[RPBE + harmonic transition-state theory on rescaled r2SCAN geometries and vibrations] TaB2 in P6/mmm, diffusion of interstitial F, parallel to the (001) plane, where diffusion is fastest, p(F2) = 1 bar, dilute limit, compound formation neglected (remark: not checked against measurements; the real crystal is probably full of vacancies, unlike this ideal one): log10 of the permeability in atoms/(m s) (100 °C) = -37.3, log10 of the permeability in atoms/(m s) (400 °C) = -12.9, log10 of the permeability in atoms/(m s) (800 °C) = -1.5
[PBEsol + harmonic transition-state theory on rescaled r2SCAN geometries and vibrations] AuAl2 in Fm-3m, Br migration by the interstitial mechanism, under 1 bar of Br2, as if the solution stayed dilute and no compound formed (remark: not checked against measurements; the lowest interstitial has a host atom off its site, which may take a high barrier to reach; in the undisturbed crystal it would dissolve less, bind to vacancies much more strongly and perhaps move faster; the barrier differs much at the rougher settings that chose the path; reaching this path from the most stable site may cost more): log10 of the permeability in atoms/(m s) (100 °C) = -27.7, log10 of the permeability in atoms/(m s) (400 °C) = -7.5, log10 of the permeability in atoms/(m s) (800 °C) = 2.0
[r2SCAN+rVV10 + harmonic transition-state theory on rescaled r2SCAN geometries and vibrations] MoN in Pnma, diffusion of interstitial P, parallel to [001], the direction of highest diffusivity, in P2 gas at 1 bar, treated as a dilute solid solution with no compound phases, at equilibrium P replaces one N and pushes it off its site (remark: not checked against measurements; the defect's cell may have distorted, which slightly raises its energy; the small cell strains the interstitial, raising its energy; the small cell strains the saddle, raising its energy; one saddle of the network is mostly a move of host atoms, with an assumed prefactor; a lower path may have been missed; reaching this path from the most stable site may cost more): log10 of the permeability in atoms/(m s) (100 °C) = -74.9, log10 of the permeability in atoms/(m s) (400 °C) = -33.8, log10 of the permeability in atoms/(m s) (800 °C) = -14.7
[r2SCAN+rVV10 + harmonic transition-state theory on rescaled r2SCAN geometries and vibrations] TaN in P-6m2, Cl migration by the interstitial mechanism, at rest Cl takes a site of N and pushes that atom out, in the fastest direction, along [001], under 1 bar of Cl2, as if the solution stayed dilute and no compound formed (remark: not checked against measurements; the small cell strains the interstitial, raising its energy; the small cell strains the saddle, raising its energy; a lower path may have been missed; reaching this path from the most stable site may cost more): log10 of the permeability in atoms/(m s) (100 °C) = -160.9, log10 of the permeability in atoms/(m s) (400 °C) = -81.4, log10 of the permeability in atoms/(m s) (800 °C) = -44.5
[PBEsol + harmonic transition-state theory on rescaled r2SCAN geometries and vibrations] NiSi in Pnma, diffusion of interstitial I, I on the Si site with that atom kicked out in the ground state, along the fastest diffusion direction, [010], HI and H2 at 1 bar each, assuming a dilute solution and no compound formation (remark: not checked against measurements; the lowest interstitial has a host atom off its site, which may take a high barrier to reach; the small cell strains the interstitial, raising its energy; the small cell strains the saddle, raising its energy; one saddle of the network is mostly a move of host atoms, with an assumed prefactor): log10 of the permeability in atoms/(m s) (100 °C) = -96.6, log10 of the permeability in atoms/(m s) (400 °C) = -46.1, log10 of the permeability in atoms/(m s) (800 °C) = -22.6
[r2SCAN + harmonic transition-state theory] RuO2 in P42/mnm, N migration by the interstitial mechanism, at rest N takes a site of O and pushes that atom out, under 1 bar of N2, as if the solution stayed dilute and no compound formed (remark: not checked against measurements; run without spin, though r2SCAN would give the crystal moments): log10 of the permeability in atoms/(m s) (100 °C) = -53.4, log10 of the permeability in atoms/(m s) (400 °C) = -21.4, log10 of the permeability in atoms/(m s) (800 °C) = -6.5
[RPBE + harmonic transition-state theory on rescaled r2SCAN geometries and vibrations] ZrSi2 in Cmcm, F migration by the interstitial mechanism, in the fastest direction, along [100], under 1 bar each of HF and H2, as if the solution stayed dilute and no compound formed (remark: not checked against measurements): log10 of the permeability in atoms/(m s) (100 °C) = -20.4, log10 of the permeability in atoms/(m s) (400 °C) = -3.3, log10 of the permeability in atoms/(m s) (800 °C) = 4.7
[r2SCAN + harmonic transition-state theory] Al in Fm-3m, diffusion of interstitial S, H2S/H2 atmosphere at 1 bar per gas, treated as a dilute solid solution with no compound precipitation (remark: not checked against measurements; the barrier differs much at the rougher settings that chose the path): log10 of the permeability in atoms/(m s) (100 °C) = -16.7, log10 of the permeability in atoms/(m s) (400 °C) = -0.3, log10 of the permeability in atoms/(m s) (800 °C) = 7.4